Calculated properties

Crystal; Space group; System; Method; Remark; Result
Sc2Ni6Si; P-3m1; (0001) surface, 10.6 Å film; r²SCAN; -; electronic density of states near the Fermi level (within about 0.2 eV) 0.420 states/eV per atom
Nb2GaN; #194; -; GGA-PBEsol; without LO-TO splitting; highest phonon wavenumber at q = 0 (without LO–TO splitting) 570 1/cm
(11-20) BaTaRhO6 surface; #149; film 10.5 angstroms in thickness; r²SCAN; -; magnetic moment per atom 0.11 Bohr magnetons per atom
(1 1 0) Ag7Cu3 surface; #99; film 8.0 angstroms in thickness; GGA-PBEsol; -; E_surf 1.24 J m-2
AgPdZnSi2; #5; -; GGA-PBEsol; doubtful; mixing energy relative to Pd2ZnSi2 and Ag2ZnSi2 in the C2/m structure 0.150 meV/atom
(1 1 0) TiVCoAl surface; #216; film 8.4 angstroms in thickness; LDA; doubtful: it includes the strain energy of another functional's geometry; E_surf 2.50 J m-2
Na2LiTaS4; P-42m; -; HSE06; -; "calculated max. energy gap near E_F 4.204 eV; calculated gap between the highest occupied and lowest unoccupied levels 4.204 eV"
CuHf2Bi3; #115; neutral missing Bi atom (VBi) (5-fold site), supercell size: 24 atoms; HSE06; -; electronic density of states near the Fermi level (within about 0.4 eV) 0.405 states/eV per atom
(11-20) ordered In0.75Al0.25P surface; #166; film 7.6 angstroms in thickness; r²SCAN; -; work function 5.15 eV
TaTiSi2; -; thin film exposing the (11-20) face, ~7 Å slab cut parallel to the {110} planes of the cubic parent structure; r²SCAN+rVV10; -; work function 4.67 eV
Sr2MoW3S12; #5; -; HSE06; doubtful: it includes the strain energy of another functional's geometry; mixing energy relative to SrW2S6 and SrMo2S6 in the C2/m structure -1.216 meV/atom
chalcopyrite zinc tin arsenide; -; Sc on the Zn site (ScZn), site fraction 1/8; r²SCAN; -; substitution energy E_sub -0.45 eV